Within r2SCAN, one impact of a neutral 15 eV He atom on bare W(100) (incident along the normal, on a line that passes 1.86 Å from W at the top and 1.91 Å from W at the top, slab at 0 K, at the moment of the greatest force on the projectile) (remark: not checked against measurements; one trajectory, not a mean) is found to have a potential energy (relative to the slab at rest and the projectile far away) of 13.54 eV.

Within r²SCAN on HSE06 geometries, an Ir-on-Al substitution (Ir_{Al}) in corundum (aluminium oxide) (charge +3, spin 3/2, about C3 symmetry, nucleus: O with 4 Al at 1.84 to 2.03 Å, 3.49 Å from the atom with the most spin, mean of 3 alike) is found to have a quadrupole coupling eQVzz/h of ¹⁷O of 1.88 MHz and a net spin on the atom (in its Voronoi cell) of 0.026 electrons.

A Ga atom (neighbours O at 1.87, 1.87 and 1.93 Å; H at 1.54 Å; nearest metal In at 2.93 Å; 1.54 Å from the defect) at an O vacancy holding one H (charge 0; as H on metal; the missing O was bonded to 2 In and 1 Ga; nearest metals In at 2.0 Å, Ga at 2.2 Å, Ga at 2.9 Å, In at 3.3 Å and In at 3.6 Å) in a-InGaO (In:Ga = 3:1) was studied in HSE06 on r²SCAN geometries (remark: a learned potential made the glass; it may ionize in a larger cell; this form is never the stable one in HSE06), where its net s spin on the atom (in its PAW sphere) equals 0.007 electrons, its net p spin on the atom (in its PAW sphere) equals 0.009 electrons and its net d spin on the atom (in its PAW sphere) equals 0.001 electrons.

A suspended (101)-oriented film, 0.33 nm in thickness, of diplatinum silicide (space group I4/mmm) (3-atomic-layer slab, Pt-terminated on both sides, unrelaxed spacing of 0.82 Å to the subsurface Si layer) was studied in RPBE on rescaled r²SCAN geometries (remark: this method missed its lab check on elements' work functions), where its work function equals 5.10 eV.

A Fe interstitial (Fe_{i}) in gallium(III) nitride (defect charge +3, spin moment 5 μB, concentration 1·10²⁰ cm⁻³, RTA solution at T = 300 K, neglecting scattering by free electrons and holes) was studied in r²SCAN + T-matrix and Boltzmann transport (remark: this method missed its lab check on dopants that give free carriers; the defect's scattering is probably a little low; leaves out scattering by the defect's spin or reorientation), where its phonon frequency (below which 50% of the heat is carried) equals 1.8 THz and its phonon mean free path (below which 50% of the heat is carried) equals 1300 nm.

A Zn atom (bonded to 4 O; 2.64 Å from the defect) at interstitial H (charge +1; as a hydroxyl; nearest metals Zn at 2.6 Å, Zn at 2.6 Å, Zn at 2.7 Å, Zn at 3.1 Å and Ga at 3.4 Å) in a-GaZnO (Ga:Zn = 1:5) was studied in LAK on r²SCAN geometries (remark: such values missed their lab check; a learned potential made the glass; includes a lasting rearrangement of the glass), where its quadrupole coupling C_Q of ⁶⁷Zn equals 29.7 MHz.

Within optB86b-vdW on r²SCAN geometries, a vanadium-on-Mo substitution in dimolybdenum nitride (space group I41/amd) (remark: not checked against measurements; the host's order may not be its lowest; the perfect host can distort, which makes this less sure) is found to have a solution energy (against bulk V and bulk Mo) of -1.06 eV.

Within HSE06 on r²SCAN+rVV10 geometries, polar orthorhombic ZrO2 (S.G. 29, Pca21), 3.12% O site vacancies, uncompensated ((111)-oriented film under +2% in-plane biaxial strain, Zr32O62 cell, homogeneous switching through the tetragonal structure) (remark: not checked against measurements) is found to have a switching barrier of 29.6 meV per formula unit.

Within rev-vdW-DF2//r²SCAN+rVV10, the etch reaction NiO(s) + 2 HCl(g) + 2 PMe3(g) → NiCl2(PMe3)2(g) + H2O(g) of bulk crystalline NiO (space group Fm-3m) (remark: only r2SCAN+rVV10 has a lab check's verdict; another spin state is close in energy) is found to have an overall reaction energy per atom removed of -2.96 eV.

Vacancy-mediated migration of Ca in zirconium boride (space group P6/mmm) (occupying the Zr lattice site, associated with a missing Zr atom) was studied in PBEsol on r²SCAN geometries (remark: not checked against measurements; may not be converged with the cell's size), where its solute-vacancy binding energy (positive if they attract) equals -0.35 eV.

Within BEEF-vdW on rev-vdW-DF2 geometries, an ordered monolayer of the thiol C12H10S (R-SH → RS* + H*, R = biphenyl-4-yl, H* on a surface anion) on uncoated rutile-phase TiO2(110) (molecules packed at 3.49 per nm², 2 to a cell) (remark: not checked against measurements; sensitive to the slab's thickness) is found to have a reaction energy per molecule (from the uncoated surface and the gas, negative if favourable) of -0.70 eV.

AlN in the flat-layer P6_3/mmc-type hexagonal structure (planarity imposed), with Zn on 16.7% and Ti on 16.7% of cation sites (in-plane lattice fixed to that of wurtzite (0001) at +3% biaxial strain, one Al32Zn8Ti8N48 special quasirandom structure) was studied in PBEsol (remark: not checked against measurements), where its lattice constant a equals 3.263 Å and its lattice constant c equals 4.354 Å.